First-principles data

We ran r2SCAN meta-GGA on the strontium zinc antimonide SrZn₂Sb₂ (space group P3̄m1) and found that its mass per unit volume is 5.64 g/cm³, its signed distance to the hull of all other phases (positive above) is -41 meV per atom, its E_coh per atom is 2.57 eV atom⁻¹ and its electronic DOS g(EF) is 0.012 per eV per atom.